{"compound": "KCuAm2S4", "space_group": "Cmcm", "method": "r²SCAN", "net magnetic moment μ [μB per atom]": 1.50}
{"compound": "GaRuCrTi", "space_group": "#216", "method": "r²SCAN", "net magnetic moment μ [μB per atom]": 0.75}
{"compound": "Sn2Al3CoZr3", "space_group": "#189", "method": "r²SCAN", "net magnetic moment μ [μB per atom]": 0.17}
{"compound": "Ti2MoCo6Ni3", "space_group": "R3m", "method": "r²SCAN", "net magnetic moment μ [μB per atom]": 0.33}
{"compound": "Y4CoCu3", "space_group": "P4/mmm", "method": "r²SCAN", "net magnetic moment μ [μB per atom]": 0.11}
{"compound": "GaIrFeZr", "space_group": "#216", "method": "r²SCAN", "net magnetic moment μ [μB per atom]": 0.00}
{"compound": "In2ZnRhBa", "space_group": "#123", "method": "r²SCAN", "net magnetic moment μ [μB per atom]": 0.07}
{"compound": "FeMg2F6", "space_group": "#136", "method": "r2SCAN+U", "net magnetic moment μ [μB per atom]": 0.44}
{"compound": "NbCrSe4", "space_group": "#187", "method": "r2SCAN+rVV10", "net magnetic moment μ [μB per atom]": 0.00}
{"compound": "RhBa2N2", "space_group": "#139", "method": "r²SCAN", "net magnetic moment μ [μB per atom]": 0.20}
{"compound": "Cu3EuPb2Sr2O8", "space_group": "#123", "method": "r²SCAN", "net magnetic moment μ [μB per atom]": 0.00}
{"compound": "CoTl3Na3F8", "space_group": "#166", "method": "r2SCAN+U", "net magnetic moment μ [μB per atom]": 0.20}